Formula; Space group; Case; Method; Remark; Result
tetragonal (P42/nmc) ZrO2 co-doped with 6.25 at.% Ga and 6.25 at.% Nb (cation basis); -; zero pressure, one Zr28Ga2Nb2O64 SQS; HSE06 on r²SCAN+rVV10 geometries; not checked against measurements; "highest occupied state relative to that of the ferroelectric Pca2_1 phase (anion alignment) -0.07 eV; anion-aligned conduction band edge, with the polar Pca21 phase's conduction band edge as zero -0.04 eV"
amorphous Ta2O5 with an OH density of 4.7 per nm², holding the product of O-H* + MoO2Cl2 → O-MoO2Cl* + HCl; -; reaction MoO2Cl* + H2 → MoHOCl(OH)*, A = 1.27 nm² per cell; ωB97M-V//r²SCAN+rVV10; "not checked against measurements; one patch of a glass that a learned potential made; the precursor's own reaction is doubtful; the reference surface relaxed to a lower form; the slab has a lower form"; "ΔE_TS (vs. separated reactants) 1.60 eV; reaction energy with the products still adsorbed, referenced to the separated reactants 0.14 eV"
dissociative electron attachment to gas-phase CClBr yielding Br⁻ and CCl; -; -; ωB97M-V//ωB97X-D3(BJ); not checked against measurements; 0 K thermochemical threshold energy -0.67 eV
InGaZnO4; P2/m; Zr on Ga's site, Ga and Zn ordered in rows, charge +1, atom: Ga with 5 O at 1.87 to 2.43 Å, 3.2 Å from the defect; r²SCAN ΔSCF; such values missed their lab check, which had only other elements; "Ga 2p core-level shift relative to the perfect crystal 0.52 eV; initial-state Ga 2p binding-energy shift with respect to the pristine crystal 0.53 eV; final-state term of the Ga 2p CLS (referenced to the defect-free bulk) -0.01 eV"
alpha-quartz silica; -; Al-on-Si substitution paired with H in an interstitial position (Al_Si–H_i), charge +1, spin 1/2, about C1 symmetry, nucleus: Al with 4 O at 1.66 to 1.83 Å, part of the defect, 1.76 Å from the atom with the most spin; DD-PBE0 on HSE06 geometries; HSE06, which gave the structure, may spread the hole too far; "²⁷Al nuclear quadrupole coupling constant (NQCC) -16.1 MHz; site spin magnetisation (Voronoi-cell integration) -0.014 electrons"
[Ge(C2H3O2)(OH)4]⁻ in aqueous solution; -; "trigonal bipyramidal, singlet, ligand bound by 1 carboxyl O; ligand, in any protonation state: acetate"; ωB97M-V/SMD//B3LYP-D4 with no outer waters; -; "Ge–O(carboxy) WBI 0.33; WBI_min(Ge–OH) 0.65; highest Wiberg bond index (WBI) between Ge and a hydroxide ligand 0.76"
the reaction Ni(acac)2* → Ni(acac)* + acac* on Al/Ni-terminated NiAl(110) precovered with 12.2 Al per nm²; -; 1.64 nm² cell, acac: acetylacetonate; RPBE//rev-vdW-DF2; "the barrier may be far too high, as the path may not begin at the reactant's lowest pose; the saddle has no imaginary mode on a rigid slab; the saddle is mainly another motion than the bond's breaking; the top lies below the separated reactants or products"; E_TS relative to the gas-phase reactant -0.27 eV
reaction Si2H6* → 2 SiH3* on Si-terminated CoSi2(111) precovered with 1.8 PF3 per nm²; -; in-plane cell area 1.12 nm²; harmonic transition-state theory on r²SCAN+rVV10//rev-vdW-DF2; the same calculation in rev-vdW-DF2 missed its lab check on clean surfaces' barriers; "log10 k_f(200 °C) in s⁻¹ 2.6; log10 k_f(300 °C) in s⁻¹ 4.1; log10 k_f(400 °C) in s⁻¹ 5.1; common logarithm of the rate constant of the back reaction in s⁻¹ per site, at 300 °C and unit coverages -9.7; log10 of the reactive sticking coefficient at 300 °C, neglecting site blocking by the layer -7.7"